Computed values

silver tetrachloroaurate (AgAuCl4) (C2/m) by r2SCANh => theoretical VBM–CBM gap 1.56 eV
VSn2S4Se2 (P-3m1) by HSE06+D3(BJ) (remark: doubtful) => theoretical VBM–CBM gap 0.37 eV
CuBSSe (Cc) by DFT-HSE06 => theoretical VBM–CBM gap 2.39 eV
SrCu2GeSb2 (P-3m1), on the lattice of SrCu2SnSb2 by DFT-PBEsol => theoretical VBM–CBM gap 0.00 eV
Ti3C2Si MAX phase, pressurized to 6 GPa by DFT-r2SCAN => theoretical VBM–CBM gap 0.00 eV [observed: Ti3C2Si (P63/mmc) at ambient pressure: band gap = 0 eV (a metal, no gap)]
InCsTe2 (Ama2) by r2SCANh => theoretical VBM–CBM gap 2.36 eV [observed: InCsTe2 (I4/mcm): band gap = 2.16 eV]
InBiSe2 (R3m), +1% uniaxial strain along [1-100] by DFT (LDA) (remark: doubtful: the k-points may have missed a band edge, or a crossing of bands) => theoretical VBM–CBM gap 0.32 eV
C4H12Al2B12Cl12 (P21/c), at 2 GPa by rVV10 => theoretical VBM–CBM gap 3.04 eV
WTa7 (C2/m) by DFT-r2SCAN => theoretical VBM–CBM gap 0.00 eV
Ga6As3P2Sb (Cm), [001] axis strained uniaxially by +3% by DFT (LDA) => theoretical VBM–CBM gap 0.00 eV
BaAs2O6 (C2/c), +1.5% [001] uniaxial strain, lateral dimensions fixed by DFT-HSE06 => theoretical VBM–CBM gap 4.93 eV
MoV2S6 (P-1), lattice fixed to that of V2MoSe6 by DFT-HSE06 (remark: doubtful) => theoretical VBM–CBM gap 0.31 eV